DFT results

the reaction Zr(CH3O)(MeCp)2(CH3)(g) + 25/6 Al(CH3CH(CH2)CH3)3(g) → ZrAl3(s) + 7/6 Al(MeCp)(g) + cyclo[C(CH2)CHCHCHCH](g) + 25/4 CH3CH(CH3)CH3(g) + 25/4 CH3C(CH2)CH3(g) + CO(g) + 35/12 H2(g) was studied in optB88-vdW//rev-vdW-DF2 (remark: this method missed its lab check, putting depositions too far uphill), where its reaction energy without zero-point or thermal corrections equals 6.51 eV, its thermodynamic driving force as ΔG of reaction at 200 °C, each gas at 1 bar equals -3.83 eV, its thermodynamic driving force as ΔG of reaction at 300 °C, each gas at 1 bar equals -5.76 eV and its thermodynamic driving force as ΔG of reaction at 400 °C, each gas at 1 bar equals -7.67 eV.
Within PBEsol ΔSCF on r2SCAN+rVV10 geometries, an N atom (bonded to 2 C and Al, and to Hf of the surface) of intact adsorbed Al(NMe2)3 on amorphous HfO2 with 6.7 OH per nm² (coverage 0.84 per nm²) (remark: its lab check passed, but had no case like this; one small patch, and a learned potential made the glass; at best metastable, as a reacted form is lower) is found to have a N 1s BE (vs. E_vac of the adsorbate-free surface, one-point calibration to experiment) of 402.96 eV.
Within RPBE//rev-vdW-DF2, cyclo[CH₂CH₂CH₂CH₂CH]* + * → cyclo[CH₂CH₂CH₂CHCH]* + H* on HfN(100) (Hf/N-terminated) is found to have an activation energy from the adsorbed reactant of 1.10 eV.
Within PBEsol ΔSCF on r2SCAN geometries, the B–Zn complex (B_Ga–Zn_Ga) in ZB GaAs (charge -1, atom: As with 1 B at 2.15 Å, 1 Zn at 2.47 Å and 2 Ga at 2.47 Å, 2.1 Å from the defect) (remark: such values missed their lab check; one k-point can split like atoms by about 0.3 eV) is found to have an EB(As 3d) − EB(As 3d, perfect crystal) of -0.27 eV.
the reaction Rh(C2H4)2(acac)* → Rh(CH3C(O)CHC(CH2)O)(C2H4)2* + H* on Rh(211) precovered with 11.2 H per nm² (1.78 nm² cell, acac: acetylacetonate) was studied in RPBE//rev-vdW-DF2 (remark: it binds differently on the clean surface), where its ETS(covered) − ETS(clean), both relative to the gas phase equals 0.98 eV.
Within HSE06 on r2SCAN+rVV10 geometries, monoclinic (P21/c) HfO2 with La on 6.25% of the cation sites and P on 6.25% of the cation sites (stress-free, one quasi-random Hf28La2P2O64 cell) (remark: not checked against measurements; the polar phase is strongly distorted) is found to have a shift of the highest occupied level from its position in the polar Pca2_1 phase, using anion alignment of -0.02 eV and a conduction-band-minimum shift from the polar Pca21 phase's value, anion-aligned of -0.54 eV.
Within r2SCAN+rVV10, a Cl atom (in Cl2S, which has no bond to the surface; bonded to S; one of 2 alike) of reacted SOCl2 (split into Cl2S (with no bond to the surface) and O (on Si)) on dimerized Si(100) (2×1) with a monolayer of Cl, one on each dimer atom (θ = 0.85 nm⁻²) (remark: other products may be lower) is found to have a r(Cl-S) of 2.02 Å and a z coordinate relative to the highest non-hydrogen atom of the slab without adsorbate of 2.0 Å.
Within LAK on r2SCAN geometries, an O atom (bonded to 1 In, 1 Ga and 2 Zn; 2.67 Å from the defect) at interstitial H (charge -1; as H on metal; nearest metals Zn at 1.6 Å, Zn at 1.9 Å, Ga at 2.5 Å, Zn at 2.6 Å and Ga at 3.0 Å) in amorphous InGaZnO_x (In/Ga/Zn molar ratio 1/1/2) (remark: such values missed their lab check; a learned potential made the glass; usually not the lowest form at this charge; the sign means little, as η is near 1) is found to have a nuclear quadrupole coupling constant C_Q of ¹⁷O of -3.15 MHz.